First-principles data

formula; space group; system; theory; remark; mean electron effective mass [electron masses]; observed
Rb2CsScF6; I4/m; -; GGA-PBEsol; -; 0.51; -
Pt2Ti2GeSi; No. 160; ε_biax = -1% in the (11-20) plane; optB88-vdW; doubtful; 0.53; -
GaMg2AgSe4; No. 31; ε_biax = +1.2% in the (010) plane; optB86b-vdW; -; 0.14; -
AlGaY2O6; No. 146; -; r2SCAN+rVV10; -; 0.82; -
alpha-cesium lead chloride; -; -; DFT-LDA; -; 0.20; -
GeSi9; No. 82; constrained to the SnSi9 lattice; r²SCAN; doubtful; 0.27; -
beta-silicon nitride; -; ε_biax = +2.25% in the (0001) plane; DFT-LDA; doubtful; 0.82; Si3N4 (amorphous): electron mass 0.5 m_e (film, approximate value)
Zr3TiO8; No. 139; constrained to the HfZr3O8 lattice; GGA-PBE; doubtful; 1.83; -
AlGaBN3; No. 186; -; DFT-LDA; -; 0.82; -
CaBa3Cl8; No. 221; -; GGA-PBE; -; 0.59; -
Zn3SSe2; No. 156; uniaxially strained by +1% along [1-100]; GGA-PBEsol; -; 0.12; -
TiZrC2; P63mc; -; DFT-LDA; -; 0.28; -
GaInS2; No. 187; -; PBE+D3; -; 0.16; -
Mo3WTe8; No. 25; ε_biax = -1.6% in the (010) plane; TASK; doubtful; 0.46; -
rutile titanium dioxide; No. 136; ε_biax = -2% in the (001) plane; r²SCAN; -; 0.88; unstrained TiO2 (anatase, I41/amd): electron mass 1 m_e (approximate)
KBaZrNbO6; F-43m; on the lattice of KBaTiNbO6; GGA-PBEsol; -; 0.45; -
BSb; F-43m; -; r2SCAN+D4; -; 0.33; -
Ge3Si3N8; No. 5; ε_biax = +1.6% in the (001) plane; PBEsol+D3(BJ); -; 0.34; -
KBBF (KBe2BO3F2); R32; -; GGA-PBE; -; 0.59; -
Hg3MgGe2Se8; No. 5; -; GGA-PBE; -; 0.09; -
bismuth sulfide (Bi2S3); -; sheet, biaxial in-plane strain ε = +1%; GLLB-SC; -; 0.19; -
BiSbSeTe2; -; sheet, in-plane uniaxial ε = +4.5%, ⊥ shortest lattice translation; GLLB-SC; -; 0.11; -
Mg10SSe8Te; No. 8; -; GGA-PBEsol; -; 0.19; -
ZnCdCl4; -; sheet, biaxial in-plane strain ε = +3.6%; GGA-PBEsol; -; 0.45; -